{"compound": "Pb1 Si3", "space_group": "#115", "system": "in the SnSi3 lattice", "method": "GGA-PBEsol", "near-Fermi-level density of states (DOS, window half-width ≈ 0.2 eV) [states/eV per atom]": 0.066}
{"compound": "Cu1 La1 Y2", "space_group": "#99", "method": "HSE12s", "near-Fermi-level density of states (DOS, window half-width ≈ 0.2 eV) [states/eV per atom]": 1.258}
{"compound": "Cu1 La2 Zn1", "space_group": "#25", "method": "mBEEF", "near-Fermi-level density of states (DOS, window half-width ≈ 0.2 eV) [states/eV per atom]": 0.708, "mean magnitude of the group velocity on the Fermi surface [10⁵ m/s]": 4.001}
{"compound": "Ga1 Pd2 Zr1", "space_group": "#194", "method": "GGA-PBEsol", "near-Fermi-level density of states (DOS, window half-width ≈ 0.2 eV) [states/eV per atom]": 0.602, "VRH shear modulus G [GPa]": 53.74, "isotropic Young's modulus in the Voigt–Reuss–Hill (VRH) scheme [GPa]": 145.4, "C11 [GPa]": 248.2, "C12 [GPa]": 140.7, "C13 [GPa]": 108.5}
{"compound": "Al5 W1", "space_group": "#155", "method": "HSE", "near-Fermi-level density of states (DOS, window half-width ≈ 0.2 eV) [states/eV per atom]": 0.256}
{"compound": "Rh3 Ru1", "space_group": "#139", "method": "GGA-PBEsol", "near-Fermi-level density of states (DOS, window half-width ≈ 0.2 eV) [states/eV per atom]": 1.191, "mean magnitude of the group velocity on the Fermi surface [10⁵ m/s]": 4.908, "VRH shear modulus G [GPa]": 192.2, "isotropic Young's modulus in the Voigt–Reuss–Hill (VRH) scheme [GPa]": 477.7, "C11 [GPa]": 500.6, "C12 [GPa]": 214.5}
{"compound": "Al1 Au1 Zr1", "space_group": "#194", "system": "+1.5% strain applied along the [11-20] axis", "method": "HSE", "near-Fermi-level density of states (DOS, window half-width ≈ 0.2 eV) [states/eV per atom]": 0.526, "ΔE vs. the undeformed cell [meV atom⁻¹]": 2.936, "σ (uniaxial, tension positive) [GPa]": 2.767}
{"compound": "Fe3 Mn4 Ni1", "space_group": "#123", "method": "GGA-PBEsol", "near-Fermi-level density of states (DOS, window half-width ≈ 0.2 eV) [states/eV per atom]": 1.132, "spin polarization ratio near the Fermi energy [%]": 52.21, "VRH shear modulus G [GPa]": 90.09, "isotropic Young's modulus in the Voigt–Reuss–Hill (VRH) scheme [GPa]": 238.2, "C11 [GPa]": 286.7, "C12 [GPa]": 210.3}
{"compound": "As1 In1 Pd5", "space_group": "#123", "method": "MS-PBEl", "near-Fermi-level density of states (DOS, window half-width ≈ 0.2 eV) [states/eV per atom]": 0.151}
{"compound": "As1 In3 N2", "space_group": "#119", "method": "HSE", "near-Fermi-level density of states (DOS, window half-width ≈ 0.2 eV) [states/eV per atom]": 0.109}
{"compound": "NbTiN", "space_group": "P31m", "system": "on the lattice of NbVN", "method": "optB88-vdW", "near-Fermi-level density of states (DOS, window half-width ≈ 0.2 eV) [states/eV per atom]": 0.452}
{"compound": "Pd2InHf", "space_group": "P4/mmm", "system": "on the lattice of Pd2InAl", "method": "GGA-PBEsol", "near-Fermi-level density of states (DOS, window half-width ≈ 0.2 eV) [states/eV per atom]": 0.677, "mean magnitude of the group velocity on the Fermi surface [10⁵ m/s]": 4.605}